Calculated properties

We ran r2SCAN meta-GGA on Rh2Zn3Sn2 (P6_3/mmc) and found that its abs. cross section per particle volume (small sphere in water, 400–700 nm) is 20 μm²/μm³ and its abs. cross section per particle volume (small sphere in water, 700–1350 nm) is 7.5 μm²/μm³.
When Hf3Re2Zn (P4/mmm) is calculated with r2SCAN meta-GGA, the abs. cross section per particle volume (small sphere in water, 400–700 nm) is 7.2 μm²/μm³ and the abs. cross section per particle volume (small sphere in water, 700–1350 nm) is 8.3 μm²/μm³.
We ran r2SCAN meta-GGA on La2Ir3CuSi4 (P-4m2) and found that its abs. cross section per particle volume (small sphere in water, 400–700 nm) is 23 μm²/μm³ and its abs. cross section per particle volume (small sphere in water, 700–1350 nm) is 5.3 μm²/μm³.
We ran r2SCAN+rVV10 on Hg3CdH4 (Immm) and found that its abs. cross section per particle volume (small sphere in water, 400–700 nm) is 22 μm²/μm³ and its abs. cross section per particle volume (small sphere in water, 700–1350 nm) is 9.7 μm²/μm³.
When Sc5ZrN4 (C2/m) is calculated with r2SCAN meta-GGA, the abs. cross section per particle volume (small sphere in water, 400–700 nm) is 28 μm²/μm³ and the abs. cross section per particle volume (small sphere in water, 700–1350 nm) is 8.4 μm²/μm³.
We ran r2SCAN meta-GGA on Zr3Zn2Al (Cmmm) and found that its abs. cross section per particle volume (small sphere in water, 400–700 nm) is 13 μm²/μm³ and its abs. cross section per particle volume (small sphere in water, 700–1350 nm) is 3.9 μm²/μm³.
When MgAg7 (Fm-3m) is calculated with r2SCAN meta-GGA, the abs. cross section per particle volume (small sphere in water, 400–700 nm) is 48 μm²/μm³ and the abs. cross section per particle volume (small sphere in water, 700–1350 nm) is 0.53 μm²/μm³.
We ran r2SCAN+rVV10 on SrBiSb (Cmcm) and found that its abs. cross section per particle volume (small sphere in water, 400–700 nm) is 24 μm²/μm³ and its abs. cross section per particle volume (small sphere in water, 700–1350 nm) is 4.8 μm²/μm³.
We ran r2SCAN meta-GGA on CaIr3Si7 (R-3c) and found that its abs. cross section per particle volume (small sphere in water, 400–700 nm) is 6.9 μm²/μm³ and its abs. cross section per particle volume (small sphere in water, 700–1350 nm) is 4.1 μm²/μm³.
We ran r2SCAN meta-GGA on Sr2Ag4Zn3In (P-4m2) and found that its abs. cross section per particle volume (small sphere in water, 400–700 nm) is 25 μm²/μm³ and its abs. cross section per particle volume (small sphere in water, 700–1350 nm) is 2.9 μm²/μm³.
When AgAuSe (P2_1) is calculated with r2SCAN+rVV10, the abs. cross section per particle volume (small sphere in water, 400–700 nm) is 8.1 μm²/μm³ and the abs. cross section per particle volume (small sphere in water, 700–1350 nm) is 2.6 μm²/μm³.
We ran r2SCAN meta-GGA on La3CoIn (R-3c) and found that its abs. cross section per particle volume (small sphere in water, 400–700 nm) is 17 μm²/μm³ and its abs. cross section per particle volume (small sphere in water, 700–1350 nm) is 6.2 μm²/μm³.
When RhZnIn2 (P63/mmc) is calculated with r2SCAN meta-GGA, the abs. cross section per particle volume (small sphere in water, 400–700 nm) is 15 μm²/μm³ and the abs. cross section per particle volume (small sphere in water, 700–1350 nm) is 6.6 μm²/μm³.
We ran r2SCAN meta-GGA on Sc2PdGa (P4/mmm) and found that its abs. cross section per particle volume (small sphere in water, 400–700 nm) is 20 μm²/μm³ and its abs. cross section per particle volume (small sphere in water, 700–1350 nm) is 8.4 μm²/μm³.
We ran r2SCAN meta-GGA on YPt4Ge12 (Im-3) and found that its abs. cross section per particle volume (small sphere in water, 400–700 nm) is 12 μm²/μm³ and its abs. cross section per particle volume (small sphere in water, 700–1350 nm) is 5.9 μm²/μm³.
We ran r2SCAN meta-GGA on β-NiZn (Pm-3m) and found that its abs. cross section per particle volume (small sphere in water, 400–700 nm) is 28 μm²/μm³ and its abs. cross section per particle volume (small sphere in water, 700–1350 nm) is 6.0 μm²/μm³.
We ran r2SCAN meta-GGA on MnFeSi2 (P4/mmm) and found that its abs. cross section per particle volume (small sphere in water, 400–700 nm) is 12 μm²/μm³ and its abs. cross section per particle volume (small sphere in water, 700–1350 nm) is 9.0 μm²/μm³.
We ran r2SCAN meta-GGA on Ba3Au2Zn3 (Cmcm) and found that its abs. cross section per particle volume (small sphere in water, 400–700 nm) is 38 μm²/μm³ and its abs. cross section per particle volume (small sphere in water, 700–1350 nm) is 5.6 μm²/μm³.
When PdGa6 (Cmcm) is calculated with r2SCAN meta-GGA, the abs. cross section per particle volume (small sphere in water, 400–700 nm) is 7.8 μm²/μm³ and the abs. cross section per particle volume (small sphere in water, 700–1350 nm) is 2.0 μm²/μm³.
We ran r2SCAN meta-GGA on Mg3Pd2Ga7 (R-3m) and found that its abs. cross section per particle volume (small sphere in water, 400–700 nm) is 11 μm²/μm³ and its abs. cross section per particle volume (small sphere in water, 700–1350 nm) is 2.4 μm²/μm³.
We ran r2SCAN meta-GGA on HfMnPt2 (P4/mmm) and found that its abs. cross section per particle volume (small sphere in water, 400–700 nm) is 12 μm²/μm³ and its abs. cross section per particle volume (small sphere in water, 700–1350 nm) is 4.1 μm²/μm³.
We ran r2SCAN meta-GGA on Pd3Au8 (C2/m) and found that its abs. cross section per particle volume (small sphere in water, 400–700 nm) is 21 μm²/μm³ and its abs. cross section per particle volume (small sphere in water, 700–1350 nm) is 5.4 μm²/μm³.
When Ba4Au3Bi (I4/mmm) is calculated with r2SCAN meta-GGA, the abs. cross section per particle volume (small sphere in water, 400–700 nm) is 26 μm²/μm³ and the abs. cross section per particle volume (small sphere in water, 700–1350 nm) is 7.0 μm²/μm³.
We ran r2SCAN+U on Ba2NiPtO6 (Fm-3m) and found that its abs. cross section per particle volume (small sphere in water, 400–700 nm) is 9.9 μm²/μm³ and its abs. cross section per particle volume (small sphere in water, 700–1350 nm) is 11 μm²/μm³.